Computed values

compound  system  method  remark  result
thermal ALD of RuSi on Ru/Si-terminated CsCl-type RuSi(110) from Ru(dmbd)(CO)3, then SiH4  doses: 10 Pa for 2 s then 100 Pa for 10 s, with 5 s purges, dmbd: 2,3-dimethylbutadiene  a mean-field microkinetic model on RPBE//rev-vdW-DF2 (worse than guessing on published processes)  this model missed its lab check; growth from the precursor alone may be false; the model has no sink for the precursor's carbon, so any that stays limits growth; no growth of RuSi; that may be false, as this functional puts deposition too far uphill  net growth per cycle of ruthenium at a deposition temperature of 400 °C 0.00 atoms/nm²; net growth per cycle of silicon at a deposition temperature of 400 °C 0.00 atoms/nm²
CpRu(CO)2Me–purge–O3–purge–H2–purge sequence for thermal ALD of Ru on Ru(0001)  doses: 10 Pa for 2 s then 100 Pa for 10 s then 100 Pa for 10 s, with 5 s purges  a mean-field microkinetic model on rev-vdW-DF2 (worse than guessing on published processes)  this model missed its lab check; the model has no sink for the precursor's carbon, so any that stays limits growth; self-limited growth  net growth per cycle of ruthenium at a deposition temperature of 300 °C 3.2 atoms/nm²; net growth per cycle of ruthenium at a deposition temperature of 400 °C 3.1 atoms/nm²